r²SCAN + Kubo-Greenwood on PBEsol geometries run on Al₃Sc (scandium trialuminide) (Pm3̄m), titanium atoms randomly occupying scandium lattice sites, 12% of Sc sites, equivalent to 2.9 per 100 total lattice sites, no thermal vibrations, isotropic average (remark: over 15% unsure, as the sampled cells differ; the extrapolation to zero broadening is over 20% unsure) finished: residual resistivity = 6.6 μΩ cm, residual resistivity per defect concentration = 2.3 μΩ cm per % of sites
PBEsol + Kubo-Greenwood run on NiAl (nickel monoaluminide) (Pm3̄m), indium atoms randomly occupying aluminum lattice sites, 12% of Al sites, equivalent to 6.1 per 100 total lattice sites, no thermal vibrations, isotropic average (remark: the extrapolation to zero broadening is over 20% unsure) finished: residual resistivity = 3.0 μΩ cm, residual resistivity per defect concentration = 0.49 μΩ cm per % of sites
LDA + Kubo-Greenwood on PBEsol geometries run on CuAl₂ (copper dialuminide) (I4/mcm), palladium atoms randomly occupying copper lattice sites, 9% of Cu sites, equivalent to 2.9 per 100 total lattice sites, no thermal vibrations, isotropic average (remark: the extrapolation to zero broadening is over 20% unsure; may be somewhat high, as the method gives the perfect crystal a resistivity too) finished: residual resistivity = 3.6 μΩ cm, residual resistivity per defect concentration = 1.3 μΩ cm per % of sites
LDA + Kubo-Greenwood on PBEsol geometries run on ZrN (Fm-3m), randomly placed Ru atoms on Zr sites, 12.0 per 100 lattice sites, or 24% of the Zr sites, atoms at rest, averaged over directions (remark: the true value may be far higher, owing to localization) finished: residual resistivity = 344 μΩ cm, residual resistivity per defect concentration = 29 μΩ cm per % of sites